Q: What does HSE06 + Boltzmann transport with a constant mean free path give for Zr5Al4 [P63/mcm] (r2SCAN structure) (remark: the same calculation in r2SCAN missed its lab check; so anisotropic that a polycrystal's value can lie far from the mean)?
A: The apparent carrier density 1/(e·abs(⟨RH⟩)) at 295 K is 2.79 ×10²² cm⁻³ and the Hall mobility μH at 295 K per nanometer of mean free path is 1.08 cm²/(V s).